First-principles data

| Crystal | Functional | Result |
|---|---|---|
| I4/mmm SrO2(001) on Fd-3m La2Sn2O7(100) | r2SCAN+rVV10 | interfacial work of separation 0.471 J/m2; shortest distance across the interface 2.37 angstrom; interface dipole -0.532 eV |
| Fd-3m ScNi2(111) on Fm-3m Au(111) | r2SCAN+rVV10 | interfacial work of separation 3.55 J/m2; shortest distance across the interface 2.67 angstrom; contact potential difference -1.51 eV |